Task: estimate the DFT-LDA result for a stack of α-In2Se3 (fourfold side up), α-In2Se3 (fourfold side down) and α-In2Se3 (fourfold side down) (bottom to top) in AcBbA CbBaC AbBcA stacking (sites labeled bottom to top, uppercase for anions and lowercase for cations) (remark: not checked against measurements; rough, as the gap is nearly or fully closed; the LDA lacks long-range dispersion).
Answer: interlayer binding energy Eb per interface 11.13 meV/Å^2

Task: estimate the rev-vdW-DF2 result for CHCHC* dissociation to CHC* + CH* on Si-precovered CoSi(100) (Co/Si termination, 16.2 Si adatoms nm⁻²) (supercell area of 1.17 nm²) (remark: this method missed its lab check on clean surfaces' barriers; the surface itself rearranges; the layer rearranges into a lower form than its reference; the layer is metastable; only an estimate, as no saddle converged).
Answer: Ea from the adsorbed reactant 1.55 eV, reverse activation barrier from the separately adsorbed products 2.13 eV and coverage-induced shift of the transition-state energy from its clean-surface value, both relative to the gas phase -1.11 eV

Q: What does DFT (PBEsol) give for the band of the P-H stretch of PH2 bonded to Ge (one mode per cell) at the reacting site after the step PH3(g) → PH2* + H* (at the two atoms of one dimer (bare Ge and bare Ge)) on clean Si(001)-(2×1) surface (2.4 nm² surface cell) (remark: the product may have lower forms)?
A: The ν̃_harm is 2253 cm⁻¹.

Task: estimate the r2SCAN meta-GGA result for an O atom (bonded to 1 In, 1 Ga and 1 Zn; 2.51 Å from the defect) at interstitial H (charge -1; as H on metal; nearest metals In at 1.8 Å, Ga at 1.9 Å, In at 2.8 Å, In at 3.0 Å and In at 3.2 Å) in amorphous 3:1:1 indium-gallium-zinc oxide (remark: such values missed their lab check; a learned potential made the glass; usually not the lowest form at this charge).
Answer: ¹⁷O NMR quadrupolar coupling parameter C_Q 4.60 MHz and EFG tensor asymmetry 0.75

Q: What does HSE06 ΔSCF on HSE06+D3(BJ) geometries give for a Hf atom (bonded to 6 O at 2.02 to 2.46 Å; 2.1 Å from the defect's centre; 2.0 Å into the amorphous HfO2 from the interface) at an O dangling bond (backed by one Hf) (charge -1; 2.0 Å into the amorphous HfO2 from the interface) in a stack of amorphous HfO2 on monolayer MoS2 (remark: atoms' shifts narrowly missed their lab check; one small model of the interface; the frozen core made Hf's shifts 21% too large in test molecules)?
A: The Hf 4f core-level shift (CLS) referenced to the same atom in the defect-free cell is -0.21 eV.

Task: estimate the HSE06 hybrid DFT result for a-InGaZnO (In:Ga:Zn = 4:1:1) with one O atom replaced by N (on the site of a host O formerly bound to In (2.14 Å), In (2.18 Å), In (2.24 Å) and In (2.40 Å)) (remark: a learned potential made the glass; not checked against measurements, and a related check on crystals missed; one site in one model).
Answer: incorporation energy of ½N2 into the O vacancy (initial charge 0, final charge -1, Fermi energy at the CBM, negative if exothermic) 0.87 eV and incorporation energy of ½N2 into the O vacancy (initial charge +2, final charge -1, Fermi energy at the CBM, negative if exothermic) 0.48 eV

Q: What does ωB97M-V//r²SCAN+rVV10 give for the reaction [C4H10O3Si]H* + HfCl4 → [C4H10O3Si]HfCl3* + HCl at a full inhibitor layer of butyltrihydroxysilane (bound by Si(nBu)(OH)3 + NH2* → SiC4H11O3* + NH3; 3.4 per nm²) on a-Si3N4 with 4.3 NH2/nm² and 4.3 NH/nm² (surface cell area 1.16 nm²) (remark: not checked against measurements; its edge-sharing tetrahedra may be unusually reactive; one patch of a glass that a learned potential made; the slab has a lower form)?
A: The overall energy change of reaction from isolated reactants to isolated products is -0.84 eV.

Q: What does r²SCAN+rVV10 give for HF adsorbed on amorphous SiO2 (OSiMe3: 2.1 nm⁻², OH: 2.1 nm⁻²) (molecular adsorbate, areal density 0.69 nm⁻²) (remark: not checked against measurements; distant slab atoms move, so it may depend on the cell's size; one small patch, and a learned potential made the glass; the surface is metastable, as it has a lower form)?
A: The energy of adsorption, negative when adsorption is favorable is -0.58 eV.

Task: estimate the HSE06 hybrid DFT result for a Si dangling bond (backed by two Si and one Ge) with added Cl near the interface of HfO2/SiO2 on Si0.75Ge0.25(001) strained to Si (0.5 Å into the Si0.75Ge0.25 from interface 1, the upper (001) face of Si0.75Ge0.25 against SiO2) (remark: one site in one model; shallow levels aren't counted; a lower structure may be missing).
Answer: thermodynamically stable charge state for all Fermi levels in the Si0.75Ge0.25 gap 0.00 e

Q: What does PBEsol ΔSCF on HSE06 geometries give for a Si atom (bonded to 1 O at 1.68 Å and 2 Si at 2.37 to 2.41 Å; 1.4 Å from the defect's centre; 0.6 Å into the Si0.75Ge0.25 from the interface) at an O vacancy (charge 0; 0.2 Å into the Si0.75Ge0.25 from the interface) in a stack of SiO2 on Si0.75Ge0.25(001) biaxially strained to the Si lattice constant (remark: atoms' shifts narrowly missed their lab check; one small model of the interface; the alloy is an ordered stand-in; the frozen core made Si's shifts 12% too large in test molecules)?
A: The Si 2p core-level shift (CLS) referenced to the same atom in the defect-free cell is -0.64 eV, the Si 2p core-level shift in the initial-state approximation, with respect to the same atom in the absence of the defect is -0.09 eV and the final-state (screening) contribution to the Si 2p binding energy shift relative to the same atom in the defect-free structure is -0.55 eV.

Task: estimate the r²SCAN+rVV10 result for the ligand transfer F* + Si(CH3)4 → CH3* + SiF(CH3)3, which hands CH3 to a top Hf atom (originally bonded to 6 F) on amorphous form of HfF4 (1.39 nm² supercell) (remark: one site of one small amorphous model).
Answer: d(C–Hf) of the new bond in the product 2.17 angstrom

Task: estimate the ωB97M-V//PBE0-D3(BJ) result for gaseous [RhCl(CO)2]2.
Answer: ground-state spin multiplicity (2S+1) 1

Task: estimate the RPBE//rev-vdW-DF2 result for the ruthenium (10-15) surface with adsorbed CH3 (supercell area of 1.35 nm²) (remark: the surface itself rearranges; a forced packing, past saturation).
Answer: mean adsorption energy (per adsorbate, negative for favorable adsorption) at a surface density of 14.8 nm⁻² -0.60 eV

Task: estimate the ωB97M-V//PBE0-D3(BJ) result for gaseous IrCl(PF3)2.
Answer: ground-state spin multiplicity (2S+1) 1

Q: What does r2SCAN meta-GGA give for polar orthorhombic (Pca21) Hf0.5Zr0.5O2 with Sc on 6.25% of the cation sites and compensating vacancies on 1.56% of the O sites (in-plane cell vectors of the polar phase's (001) plane scaled by +3% biaxial strain, own orientation of lowest energy, one special quasi-random Hf15Zr15Sc2O63 cell) (remark: not checked against measurements)?
A: The shortest axis of the pseudocubic unit cell is 4.969 angstrom, the intermediate pseudocubic lattice parameter is 5.202 angstrom and the longest edge of the pseudocubic cell is 5.415 angstrom.

Q: What does ωB97X-D3(BJ) give for the transition state of the gas-phase ligand exchange Rh(acac)(cod) + AlH3 → RhH(cod) + AlH2(acac) (singlet path, step 2 of 2; acac: acetylacetonate, cod: 1,5-cyclooctadiene)?
A: The magnitude of ν_imag is 68 cm⁻¹, the Rh···Al separation in the additional bonding contact between the reactants is 2.67 angstrom, the MBO of the extra Rh–Al bond between the two reactants is 0.38 and the sum of Hirshfeld atomic charges Σq over the fragment from reactant 1 is 0.19 e.

Task: estimate the HSE06 (partly with r²SCAN force constants) + T-matrix and Boltzmann transport result for P on Ga's site in zinc-blende GaAs (F-43m) (charge +1, 1 unpaired electron, no free-carrier scattering, 1e20 defects/cm³) (remark: the same calculation in r2SCAN missed its lab check on dopants that give free carriers; the defect's scattering is probably a little low; leaves out scattering by the defect's spin or reorientation; from a small supercell, whose images affect the defect strongly).
Answer: lattice thermal conductivity (LTC) at T = 200 K 22.5 W/m-K, lattice thermal conductivity (LTC) at T = 400 K 14.4 W/m-K and lattice thermal conductivity (LTC) at T = 600 K 10.6 W/m-K

Task: estimate the r2SCAN meta-GGA result for Sn_Ga at the inversion domain boundary with the IDB* structure on the (10-10) plane in GaN (P63mc, no. 186) (defect charge of +1).
Answer: Bader charge of Sn at the site nearest the fault plane 2.05 e, nearest-neighbour distance of Sn at the site closest to the fault plane 2.028 angstrom, tin Bader net charge away from the fault (bulk-like site) 2.05 e and Sn nearest-neighbour distance far from the fault plane 2.042 angstrom

Q: What does r²SCAN+rVV10 give for the reaction B-O + HF → B-F + H-O of one molecule with one B-O bond in borophosphosilicate glass with three B and two P to 14 Si (modelled as Si28B6P4O75) (at the bond with the lowest transition state found) (remark: barely checked against measurements; the glass is a bond-switching model; probably about 0.2 eV too low, to judge by coupled cluster on molecules; the molecule may have easier ways to react; the attacked bond doesn't fully break)?
A: The ΔE‡ relative to the molecule's lowest minimum beside the bond is 1.01 eV.

Q: What does r²SCAN molecular dynamics give for the recoil ejection of F from the surface of fluorinated α-Al2O3(0001), with 5.1 terminal F and 5.1 bridging F per nm² (8.106 eV F recoil perpendicular to and away from the surface, outermost site, 1 F–Al surface bond, cell area 1.37 nm², 0 K, one run)?
A: The local magnetic moment in the atomic spheres of the F at 6.21 fs is 0.00 μ_B, the local magnetic moment in the atomic spheres of the F at 13.74 fs is 0.00 μ_B, the local magnetic moment in the atomic spheres of the F at 21.71 fs is 0.31 μ_B, the local magnetic moment in the atomic spheres of the F at 34.32 fs is 0.54 μ_B, the local magnetic moment in the atomic spheres of the F at 50.98 fs is 0.65 μ_B and the local magnetic moment in the atomic spheres of the F at 68.98 fs is 0.66 μ_B.

Q: What does r²SCAN-D4/SMD//B3LYP-D4 with no outer waters give for the reaction [Ru(H2O)6]³⁺ + C4H2O4²⁻ ⇌ [Ru(C4H3O4)(OH)(H2O)4]⁺ + H2O in aqueous solution (ligand, in any protonation state: maleate) (remark: the same calculation in ωB97M-V/SMD missed its lab check; the method's mean absolute error on like measurements is 8.8 log units)?
A: The decadic logarithm of the complexation constant at 25 °C is 27.3.

Task: estimate the CCSD(T)//ωB97X-D3(BJ) result for the gas-phase dissociative electron attachment e⁻ + SiI(NMe2) → Si(NMe2)⁻ + I (remark: not checked against measurements; a ground state's spin is unsure).
Answer: 0 K thermochemical limit for the reaction 2.81 eV

Task: estimate the DD-PBE0 result for an interstitial O2 molecule in amorphous In-Ga-Zn oxide (In:Ga:Zn = 1:4:1) (at a site beside a void where it rests at charge 0 as a triplet O2 molecule, with O bonded to no metal, and O bonded to no metal, Fermi level at the conduction band minimum, against O2 gas) (remark: a learned potential made the glass; not checked against measurements, and a related check on crystals missed; without dispersion; one site in one model).
Answer: energy required to form the defect in charge state 0 0.53 eV, energy required to form the defect in charge state -1 -0.07 eV and energy required to form the defect in charge state -2 -1.07 eV

Q: What does ωB97M-V//ωB97X-D3(BJ) give for the dissociation of IrH(CO)⁺ into IrH⁺ and CO in the gas phase (remark: not checked against measurements; includes a large, rough spin-orbit shift)?
A: The ΔE_diss(0 K) is 2.82 eV.